First-principles data

Formula	Case	Method	Remark	O K-edge absorption threshold (taken at a cross-section of 0.25 Mb) [eV]	Absorption-weighted mean photon energy ⟨E⟩ at the O K edge from 528 to 548 eV [eV]	Energy of the 1st of 2 peaks in the oxygen K-edge X-ray absorption spectrum [eV]	Energy of the 2nd of 2 peaks in the O K-edge XANES [eV]
amorphous Ga-Zn oxide (Ga:Zn = 1:2)	O atom (neighbours Zn at 1.94 Å (which has 4 O), Zn at 1.99 Å (4 O), Zn at 2.00 Å (4 O), Zn at 2.00 Å (4 O)), defect-free, quenched sample 2, 1 eV broadening, energy scale calibrated to ZnO's measured peak	LAK with a full core hole on r2SCAN geometries	such values missed their lab check; a learned potential made the glass	532.35	538.41	535.1	544.6